Formula, Space group, Functional, Remark, Energy of formation [eV/atom]
orthorhombic InGaP2, Pmn2_1, PBEsol+D3(BJ), doubtful: it includes the strain energy of another functional's geometry, -0.2
Pt3Se4Te2, C2/m, PET-OMAD-S (machine-learned potential), doubtful: it relaxed to a cell whose proportions differ from the given one's by over 8%, -0.4
Na4SiGeS4O2, Cm, r²SCAN, doubtful: it includes the strain energy of another functional's geometry, -1.5
orthorhombic TaV2NbO10, Amm2, GGA-PBE, -, -2.4